Calculated properties

## Hf at the coincidence interface of Cu(111) with Ta-terminated WC-type TaN(0001), most stable site, one solute atom per 0.66 nm², matched at 4:3 surface cells, rotated by 30°, TaN strained by -0.6% and -0.6%
r²SCAN results
remark: an idealized interface, with no sites tried inside the TaN
shortest Hf-Cu distance from the solute: 2.51 Å
shortest Hf-Ta distance from the solute: 2.69 Å
QTAIM charge of the Hf solute: 1.37 e
magnetic moment of the Hf solute (Hirshfeld): 0.00 Bohr magnetons
atomic volume of the Hf solute (Voronoi): 14.1 Å3

## In1 P1 (No. 216), Ti_In at the In core of the 90° Shockley partial dislocation, Burgers vector 1/6⟨112⟩, line along ⟨110⟩, glide plane (111), core structure: glide set, with the double-period reconstruction, one defect per 16.7 Å of line
dielectric-dependent r²SCAN hybrid on r²SCAN geometries results
remark: the same calculation in r2SCAN missed its lab check in Si; includes the potential of a charged line, which depends on the cell
E_b to the dislocation, attraction positive, E_F − E_VBM = 64% of E_g, q = +1 at the core and 0 in the bulk: 0.39 eV

## polar Pca2₁ ZrO2 containing Y on 12.5% of cation sites together with compensating O-site vacancies on 3.12% of O sites, epitaxially strained to the (001) plane of the polar phase at +2% biaxial strain, in its own lowest-energy orientation, single Zr28Y4O62 SQS
LDA results
remark: not checked against measurements
theoretical bandgap energy (counting any defect levels): 3.44 eV

## N2H4 on Ir(211) in the presence of preadsorbed acac (1.6 ligands/nm²), 1.82 nm² cell, acac: acetylacetonate
optB88-vdW//rev-vdW-DF2 results
remark: the same calculation in rev-vdW-DF2 missed its lab check on clean surfaces; the layer rearranges into a higher form than its reference, and a lower one may exist; the layer has a lower arrangement that the search missed; the search may have missed a lower arrangement of the layer; the clean surface's cell may differ in width
coverage-induced change in adsorption energy from the clean surface (positive if weaker): -0.12 eV

## the aqueous cleavage of the Si-N bond of Si(NH2)3-NHSi(CH3)3 (a cluster model of SiCN) by water (helped by H3PO4), 3 further explicit waters, etchant at 1 mol/L, associative path
ωB97M-V/SMD//B3LYP-D4 results
remark: this method missed its lab check
G(reactant complex) − G(separated reactants) at 25 °C: -21.0 kJ mol⁻¹
ΔG‡(TS1) vs. separated reactants (Si–O formation, 25 °C): 2.4 kJ mol⁻¹
TS2 free energy vs. free reactants (2 H transfers, 25 °C): -2.8 kJ mol⁻¹
Gibbs energy ΔG of the 2nd intermediate (addition complex) relative to the infinitely separated reactants at 25 °C: -53.9 kJ mol⁻¹

## Bi/Sc co-doped CaTiO3 perovskite (1 Bi replacing Ca and 1 Sc replacing Ti per 8 f.u.), P1, one SQS, σ_ij = 0, pseudocubic frame with a ≤ b ≤ c
PBEsol on r²SCAN+rVV10 geometries results
remark: not checked against measurements
average BEC of Ti along a: 6.52 e
mean Born charge of titanium in the b direction: 6.50 e
mean Z*_cc(Ti): 6.46 e
average BEC of Sc along a: 4.65 e
mean Born charge of scandium in the b direction: 4.69 e
mean Z*_cc(Sc): 4.73 e

## Hf1 O4 Zr1 (No. 7), Si_Hf-W_Hf pair, polar orthorhombic phase, Hf and Zr in alternate (001) planes, charge 0, spin 1, about C1 symmetry, nucleus: Si with 4 O at 1.65 to 1.70 Å, part of the defect, 4.15 Å from the atom with the most spin
PBEsol on HSE06 geometries results
Voronoi spin population of the atom: 0.003 electrons

## a shorted capacitor of polar (Pca21) Hf0.5Zr0.5O2 (001) between Mo(110) electrodes, 8 cation planes thick, ordered alloy, bcc Mo strained to fit the film, abrupt single-domain model, polarization counted from cubic fluorite, with Zr in place of all the outermost cations at its top interface, polarized toward the top interface, planes counted from the interface that the polarization points away from
r²SCAN+rVV10 results
remark: not checked against measurements
mean QTAIM charge of the cations in cation plane 7: 2.67 e
mean QTAIM charge of the cations in cation plane 8: 2.31 e